Calculated properties

crystal, symmetry, system, theory, calculated band gap [eV], experimental value
Na2ThF6(10-10) surface, P-62m, 20.7 Å slab, r2SCAN meta-GGA, 7.21, -
gray As, R-3m, -, HSE06 hybrid DFT, 0.00, As (grey amorphous): band gap 1.2 eV (300 K)
ellisite (Tl3AsS3), R3m, -, GW (G0W0@PBE), 1.60, -
SiC, P-6m2, "two-dimensional structure, 3-layer-thick film", DFT-LDA, 1.68, "bulk SiC (6H, P63mc): band gap 2.9 eV"